When HfI4 adsorbed on a full inhibitor layer of butylphosphonic acid (bound by BuPO3H2 + OH* → PC4H10O3* + H2O; 3.4 per nm²), less one molecule per cell, on amorphous SiO2 with 4.1 OH/nm² (1.45 nm² cell) is calculated with r²SCAN+rVV10 (remark: not checked against measurements; one patch of a glass that a learned potential made; the slab has a lower form), the adsorption energy for molecular (undissociated) adsorption, negative if favourable is -2.17 eV.

We ran PBEsol + Boltzmann transport with a constant mean free path on Ni5Ge3 (space group C2/c) (r2SCAN structure, axes c < b < a) (remark: the same calculation in r2SCAN missed its lab check) and found that its directionally averaged low-field Hall coefficient R_0 at T = 295 K is 0.536 ×10⁻¹⁰ m³/C.

When wurtzite Al0.75Sc0.25N with C and O substituting for 2.08% and 2.08% of the anions, respectively (stress-free, one quasi-random Al36Sc12CN46O cell, single domain) is calculated with r²SCAN+rVV10 (remark: not checked against measurements), the piezoelectric tensor element e33 is 2.39 C/m², the piezoelectric tensor element e31 is -0.75 C/m², the piezoelectric tensor element e15 is -0.26 C/m² and the e31,f is -2.01 C/m².

When an F atom (bonded to Ta, and to Ru of the surface; one of 3 alike) of intact adsorbed TaF5 on bare Ru(0001) (coverage 0.99 per nm²) is calculated with r²SCAN on r²SCAN+rVV10 geometries, the Bader effective charge of fluorine in the ground state is -0.68 e, the atoms-in-molecules (AIM) charge on F with the core vacancy present and its charge counted is -0.03 e, the Bader electrons gained by the adsorbate upon core-hole creation (overestimates the charge transfer) is 0.53 and the peak-to-peak variation of the initial-state fluorine 1s shift among like atoms is 0.34 eV.